[DFT (PBEsol)] Co3Pt2Ni3 [R-3m]: density of states within about 0.2 eV of the Fermi level = 1.517 states/eV per atom, spin polarisation near the Fermi level = -72.52 %, largest spin moment on one atom = 1.929 μB
[DFT-LDA] Ti3WAl2 [P4/mmm]: density of states within about 0.2 eV of the Fermi level = 0.665 states/eV per atom
[N12] ScTiP2 [R-3m], in the unit cell of ScHfP2: density of states within about 0.2 eV of the Fermi level = 0.544 states/eV per atom, mean Fermi velocity = 4.060 10⁵ m/s
[BLYP] ordered MgHf0.5Zr0.5RhGa [P-4m2]: density of states within about 0.2 eV of the Fermi level = 0.573 states/eV per atom
[r2SCAN meta-GGA] Sc5Co4Ga [P4/mmm], +2.4% uniaxial strain along [100], other dimensions held: density of states within about 0.2 eV of the Fermi level = 0.379 states/eV per atom, spin polarisation near the Fermi level = 14.51 %, largest spin moment on one atom = 1.221 μB
[LAK] Ti6PtAl2 [P-62m]: density of states within about 0.2 eV of the Fermi level = 0.809 states/eV per atom
[r2SCAN meta-GGA] Ti3Cu5Al2 [P4/mmm] (remark: doubtful): density of states within about 0.2 eV of the Fermi level = 0.910 states/eV per atom
[rSCAN] CoN [F-43m], -2% equibiaxial strain in (110): density of states within about 0.2 eV of the Fermi level = 0.700 states/eV per atom, mean Fermi velocity = 4.989 10⁵ m/s
[DFT (PBEsol)] La4NiPt3Sn2 [Cm]: density of states within about 0.2 eV of the Fermi level = 0.683 states/eV per atom
[r2SCAN meta-GGA] LuScSb [I4/mmm]: density of states within about 0.2 eV of the Fermi level = 1.155 states/eV per atom, shear modulus (Hill average) = 42.88 GPa, Young's modulus (Hill average) = 108.3 GPa, elastic constant C11 = 111.6 GPa, elastic constant C12 = 52.83 GPa, elastic constant C13 = 52.35 GPa
[r2SCAN meta-GGA] Y4PdAu2Zn [R-3m]: density of states within about 0.2 eV of the Fermi level = 0.532 states/eV per atom
[r2SCAN meta-GGA] CaCu3O4 [Cmmm] (remark: doubtful: the run may have ended in a false, metastable or unconverged electronic or spin state): density of states within about 0.2 eV of the Fermi level = 0.372 states/eV per atom
[DFT-LDA] Ni3Pt4Cu [P4/mmm], +3% uniaxial strain along [001]: density of states within about 0.2 eV of the Fermi level = 1.508 states/eV per atom, spin polarisation near the Fermi level = -32.22 %, largest spin moment on one atom = 0.599 μB, magnetocrystalline anisotropy (positive for an easy axis) = 0.220 meV/atom, magnetocrystalline anisotropy per volume (positive for an easy axis) = 2.776 MJ/m³, orbital moment of the most magnetic element = 0.001 μB
[DFT (PBEsol)] Pb2TiBiSe6 [R-3]: density of states within about 0.2 eV of the Fermi level = 0.510 states/eV per atom
[r2SCAN meta-GGA] Cd3PbS3Se [P4/mmm], on the lattice of Cd3HgS3Se: density of states within about 0.2 eV of the Fermi level = 0.115 states/eV per atom
[BEEF-vdW] TaMn2Ga [Fm-3m]: density of states within about 0.2 eV of the Fermi level = 0.825 states/eV per atom, mean Fermi velocity = 2.005 10⁵ m/s, spin polarisation near the Fermi level = -94.98 %, largest spin moment on one atom = 1.194 μB
[DFT (PBEsol)] Lu2Mo2C3 [C2/m], +1.5% equibiaxial strain in (001): density of states within about 0.2 eV of the Fermi level = 0.310 states/eV per atom, energy relative to the unstrained cell = 6.914 meV/atom, mean in-plane stress, positive in tension = 5.377 GPa
[SCAN] BaPtIrSi2 [I-4m2]: density of states within about 0.2 eV of the Fermi level = 0.351 states/eV per atom
[r2SCAN meta-GGA] Ba2NiAl [R3m]: density of states within about 0.2 eV of the Fermi level = 1.105 states/eV per atom, mean Fermi velocity = 2.746 10⁵ m/s, elastic constant C11 = 16.90 GPa, elastic constant C12 = 20.68 GPa, elastic constant C13 = 5.88 GPa, elastic constant C33 = 26.10 GPa
[SG4] Pd2AuCuSn4 [P-3m1]: density of states within about 0.2 eV of the Fermi level = 0.349 states/eV per atom
[r²SCAN+SOC] Au2CuIn [Pmmn]: density of states within about 0.2 eV of the Fermi level = 0.299 states/eV per atom
[DFT (PBEsol)] NaRuBi2O6 [R3]: density of states within about 0.2 eV of the Fermi level = 0.529 states/eV per atom
[DFT-LDA] Pd3Ni5 [P4/mmm]: density of states within about 0.2 eV of the Fermi level = 1.696 states/eV per atom, spin polarisation near the Fermi level = -72.06 %, largest spin moment on one atom = 0.728 μB
[DFT (PBEsol)] Hf3SiO [Cmcm], at 4.5 GPa: density of states within about 0.2 eV of the Fermi level = 0.305 states/eV per atom